Simulation summary

formula  space group  system  theory  remark  log10 of the vacancies per host atom needed to trap half of the H (100 °C)  log10 of the vacancies per host atom needed to trap half of the H (400 °C)  log10 of the vacancies per host atom needed to trap half of the H (800 °C)
CoSi₂  #225  one H atom captured by the Co monovacancy  r²SCAN  not checked against measurements  -6.8  -4.1  -2.8
Nb₄N₃  #139  one H atom captured by the Nb monovacancy, minimum-energy site among the crystallographically distinct Nb positions  RPBE on rescaled r2SCAN geometries  not checked against measurements  -1.8  -1.4  -1.2